Formula  Space group  System  Method  Remark  Result
tetragonal Os₂Al₃  #139  isolated [110] nanowire with a diameter of 0.63 nm, made, 10 atoms per unit cell, composition Al₆Os₄  PBEsol on rescaled r²SCAN geometries  functionals differ widely on its moments  density of states at the Fermi level 0.724 states/(eV atom)
hexagonal MoP  #187  freestanding (112̄0) thin film (t = 1.13 nm), 7-atomic-layer slab, ordered O adsorption on the top side at a coverage of 5.6 × 10¹⁴ atoms/cm²  RPBE on rescaled r²SCAN geometries  functionals differ widely on its moments  DOS(EF) normalised by the number of atoms in the conductor 0.513 states/(eV atom)
tetragonal MoSi₂  #139  anti-site disordering, chemical long-range order 0.90 (1 ordered, 0 random), spin-polarized from a ferromagnetic start  LDA on PBEsol geometries  relaxed without spin  density of states at the Fermi level 0.25 states/(eV atom); E − E_perfect per atom 0.157 eV atom⁻¹
trigonal Ta₂N  #164  isolated [21̄1̄0] nanowire with a diameter of 0.58 nm, made, 6 atoms per unit cell, composition Ta₄N₂  r²SCAN  magnetic here, unlike the bulk, perhaps spuriously  density of states at the Fermi level 0.429 states/(eV atom)
cubic TaN  #225  freestanding (110) thin film (t = 0.47 nm), number of atomic layers N = 3  RPBE on rescaled r²SCAN geometries  functionals differ widely on its moments  density of states at the Fermi level 0.577 states/(eV atom)
hexagonal Ti  #194  freestanding (101̄1) thin film (t = 0.67 nm), atomic layers: 6, termination: Ti (both surfaces), as-cut outer layer spacing: 0.37 Å  PBEsol on rescaled r²SCAN geometries  functionals differ widely on its moments  density of states at the Fermi level 1.81 states/(eV atom)
trigonal Pt₂Al₃  #164  freestanding (011̄2) thin film (t = 0.21 nm), number of atomic layers N = 3  PBEsol on rescaled r²SCAN geometries  -  density of states at the Fermi level 0.368 states/(eV atom)
hexagonal Co  #194  freestanding (0001) thin film (t = 1.19 nm), 6-atomic-layer slab, ordered O adsorption on the top side at a coverage of 9.6 × 10¹⁴ atoms/cm²  RPBE on rescaled PBEsol geometries  -  DOS(EF) normalised by the number of atoms in the conductor 1.04 states/(eV atom)